Simulation summary

monoclinic Bi4PO4I (space group C2/m) was studied in PBE+D3, where its volume equals 20.6 Å³ per atom.
Within DFT-PBEsol, a 2D slab of ReMoS2Se2 (biaxial strain ε_∥ = +1.5%) is found to have a calculated band gap of 0.00 eV.
monoclinic Pb3CuSe2Te2 (space group Pm) was studied in DFT (r2SCAN), where its volume equals 30.8 Å³ per atom.
tetragonal PbHgF6 (space group P4/mmm) was studied in PBE+D3(BJ), where its density of states within about 0.2 eV of the Fermi level equals 0.134 states/eV per atom.
Ti2SnO (space group Cmmm) was studied in DFT-PBEsol, where its density of states within about 0.2 eV of the Fermi level equals 0.394 states/eV per atom and its mean Fermi velocity equals 3.784 10⁵ m/s.
Within DFT-PBEsol, CuV2O6 (space group P-1) (+0.75% biaxial strain in the (010) plane) (remark: doubtful) is found to have a strain normal to the (010) plane of -0.057 %.
ZrTi3Ge4Si4 (space group C2) (-0.5% uniaxial strain along [001]) was studied in DFT (r2SCAN), where its density of states within about 0.4 eV of the Fermi level equals 0.337 states/eV per atom, its energy relative to the unstrained cell equals 0.406 meV/atom and its uniaxial stress, positive in tension equals -1.579 GPa.
Within DFT-PBEsol, Cd7S5Se2 (space group R3m) is found to have a lattice constant a of 4.174 Å, a lattice constant c of 71.66 Å, a density of 5.091 g/cm³, a mean distance to the nearest neighbour of 2.545 Å, a shortest distance from S to its first shell of neighbours of 2.521 Å and a longest distance from S to its first shell of neighbours of 2.540 Å.